Computed values

When hexagonal YMnO3 (P63cm) is calculated with DFT-r2SCAN, the net magnetic moment is 0.80 μB/atom. In experiments on YMnO3 (hexagonal, P63cm), the saturation moment per atom is 0.04 μB (in a saturating field, average per Mn over oxygen-deficient strained film on Al2O3 with coexisting ferromagnetic and antiferromagnetic regions, SQUID magnetometry).

We ran DFT-r2SCAN on CsLiMnO3 (Cmcm) and found that its net magnetic moment is 0.00 μB/atom.

We ran DFT-PBEsol on Mn1 S1 (P63/mmc) (remark: not the ground state) and found that its net magnetic moment is 1.00 μB/atom.

We ran DFT-r2SCAN on F9 Fe2 Na3 Zn1 (P4/mmm) and found that its net magnetic moment is 0.00 μB/atom.

When Mg1 Ni1 O2 (P3m1) is calculated with revPBE, the net magnetic moment is 0.50 μB/atom.

We ran LDA+U on Cl4 Cr4 O1 Te3 (Pmm2) and found that its net magnetic moment is 1.12 μB/atom.

We ran DFT-HSE06 on Cr1 Hf1 N3 Zr1 (P3m1) (+0.75% [1-100] uniaxial strain) and found that its net magnetic moment is 0.00 μB/atom.

We ran r²SCAN+rVV10 on Co2PdPtNi2 (P3m1) (+1.6% uniaxial strain along [0001]) and found that its net magnetic moment is 1.00 μB/atom.